DFT results

PBEsol gives Ba6SnO8 (Fm-3m) (-3% biaxial strain in the (001) plane) a volume of 19.9 Å³ per atom.

r2SCAN predicts that CdAlSbTe (#160) has a volume of 32.0 Å³ per atom.

PBEsol predicts that Na4AuH3 (#69) has a volume of 17.6 Å³ per atom.

SevenNet-l3i5 (machine-learned potential) predicts that Mn5Fe2Co3 (#123) (-1% (100) biaxial strain) has a volume of 10.5 Å³ per atom.

r2SCAN predicts that PtCoO2 (R-3m) (+1.5% uniaxial strain along [0001]) has a volume of 10.3 Å³ per atom.

optPBE-vdW gives HfIrSb (P4/nmm) a volume of 22.7 Å³ per atom.

r²SCAN-L predicts that HfTa2N (#129) has a volume of 15.2 Å³ per atom.

MACE-MPA-0 (machine-learned potential) predicts that Mn2S3 (#167) (P = 3 GPa) has a volume of 15.0 Å³ per atom.